First-principles data

CaNaP (P-62m)
functional: diffusion Monte Carlo on cohesion (with LDA's fixed nodes)
atomisation energy per atom calculated with diffusion QMC: 3.04 eV atom⁻¹

Be4Pt5Ti (P4/mmm)
functional: PBEsol+DMFT at 600 K with a fixed double counting, paramagnetic
DMFT bandgap E_g in the PM phase: 0.0 eV
correlation-induced mass enhancement calculated with DMFT: 1.15
γ per formula unit (DMFT): 8.9 mJ/(mol K²)
equal-time local moment from DMFT: 1.621 μ_B
DMFT local moment m_loc on long timescales: 0.24 μ_B

SrTe2 (I4/mcm)
functional: G0W0 with the Bethe-Salpeter equation (from r²SCAN)
lowest direct exciton energy (G0W0+BSE): 2.21 eV
calculated E_b of the optical-gap exciton: 0.20 eV

KSn3As3 (Pnma)
functional: HSE06, with r²SCAN's spin-orbit correction
calculated absorber band gap in the cell: 0.86 eV

Ni6O7(-121) (P-1)
functional: r2SCAN meta-GGA
surface formation energy: 1.04 J/m2

rock-salt BaO (Fm-3m)
functional: the RPA on the bulk modulus (on r²SCAN's orbitals)
random phase approximation (RPA) bulk modulus B: 77 GPa
experiment: bulk modulus = 66.2 GPa (6-coordinated)

Y3Ag (Pnma)
functional: r2SCAN meta-GGA
crystal density: 5.34 g cm⁻³
formation energy ΔE_cp relative to the most competing phases: 33 meV/atom
E_coh: 3.94 eV atom⁻¹
DOS at E_F: 0.64 per eV per atom

KRbSiO3 (Ama2)
functional: r2SCAN meta-GGA
shear modulus: 21 GPa
Young modulus: 56 GPa

Y2CaO (R-3m)
functional: DFT (PBEsol)
ΔH_f: -1.37 eV atom⁻¹

Nb6PdPt (Pm-3)
functional: linear response in r²SCAN
e-ph coupling parameter λ from the r²SCAN meta-GGA: 1.14

Sc2MnO4 (Fd-3m)
functional: HSE06 hybrid DFT
calculated band gap E_g: 4.48 eV

Sn7Mn4Tm4 (I4/mmm)
functional: r2SCAN meta-GGA
ΔH_f: -0.49 eV atom⁻¹

TlLa3O6 (Ibca), no spin
functional: r2SCAN meta-GGA
calculated band gap E_g: 1.61 eV

Mg2GeO4 (Fd-3m)
functional: r2SCAN meta-GGA
crystal density: 4.39 g cm⁻³
formation energy ΔE_cp relative to the most competing phases: -18 meV/atom
E_coh: 5.23 eV atom⁻¹
experiment: density = 4.389 g/cm³ (spinel, single crystal, 298 K)

LaMoN3 (C2/c)
functional: HSE06 hybrid DFT
ΔH_f: -0.93 eV atom⁻¹

ScFeGe (P-62m)
functional: r2SCAN meta-GGA
crystal density: 5.87 g cm⁻³
formation energy ΔE_cp relative to the most competing phases: 21 meV/atom
E_coh: 4.76 eV atom⁻¹
DOS at E_F: 0.24 per eV per atom